{"formula": "sapphire (Al₂O₃)", "case": "complex of a substitutional Ge impurity at the Al site and a substitutional Ge impurity at the Al site, charge +1, spin 1/2, about C3 symmetry, nucleus: O with 2 Al at 1.85 to 1.88 Å and 1 Ge at 1.93 Å, 2.25 Å from the atom with the most spin, mean of 3 alike", "xc": "PBEsol on HSE06 geometries", "remark": "this charge is never the stable one; the sign means little, as η is near 1", "¹⁷O nuclear quadrupole coupling e²Qq/h [MHz]": 3.01}
{"formula": "monoclinic ZrO₂", "sg": "P2₁/c", "case": "substitutional Os impurity at the Zr site, charge 0, spin 1, about C1 symmetry, nucleus: O with 1 Os at 2.05 Å and 3 Zr at 2.18 to 2.33 Å, 2.05 Å from the atom with the most spin", "xc": "r²SCAN on HSE06 geometries", "¹⁷O nuclear quadrupole coupling e²Qq/h [MHz]": -2.75, "site spin magnetisation (Voronoi-cell integration) [electrons]": 0.095}